Crystal & Space group & Method & Remark & Result \\
\hline
tetragonal Ag6InGa & P4/mmm & r2SCAN & - & elastic stiffness C11 110 GPa; elastic stiffness C12 80.4 GPa; elastic stiffness C13 91.2 GPa; elastic stiffness C33 104 GPa; elastic stiffness C44 43.8 GPa; elastic stiffness C66 30.5 GPa \\
orthorhombic Mg5AgGa2 & Pbam & r2SCAN & - & elastic stiffness C44 26.9 GPa; elastic stiffness C55 25.1 GPa; elastic stiffness C66 7.4 GPa \\
La2NiPdZn4 & Amm2 & r2SCAN & - & elastic stiffness C11 96.3 GPa; elastic stiffness C12 89.6 GPa; elastic stiffness C13 44.1 GPa; elastic stiffness C22 121 GPa; elastic stiffness C23 58.0 GPa; elastic stiffness C33 111 GPa \\
triclinic Ca2Fe(BO3)2 & P-1 & r²SCAN+U & - & elastic stiffness C44 16.6 GPa; elastic stiffness C55 49.4 GPa; elastic stiffness C66 56.9 GPa; elastic stiffness C14 -8.8 GPa; elastic stiffness C15 26.7 GPa; elastic stiffness C16 -19.7 GPa \\
cubic Ni2CuGa & Fm-3m & r2SCAN & elastically unstable & elastic stiffness C11 166 GPa; elastic stiffness C12 202 GPa; elastic stiffness C44 128 GPa \\
Sm4Mg7Ge6 & C2/m & r2SCAN & - & elastic stiffness C44 51.5 GPa; elastic stiffness C55 43.2 GPa; elastic stiffness C66 55.1 GPa; elastic stiffness C15 11.1 GPa; elastic stiffness C25 -8.4 GPa; elastic stiffness C35 -1.1 GPa \\
orthorhombic Mg3ZrAu2 & Pmc2_1 & r2SCAN & - & elastic stiffness C44 22.3 GPa; elastic stiffness C55 23.4 GPa; elastic stiffness C66 35.6 GPa \\
La6Au2CO & P21/c & r2SCAN & - & elastic stiffness C11 104 GPa; elastic stiffness C12 53.3 GPa; elastic stiffness C13 53.8 GPa; elastic stiffness C22 104 GPa; elastic stiffness C23 53.0 GPa; elastic stiffness C33 96.2 GPa \\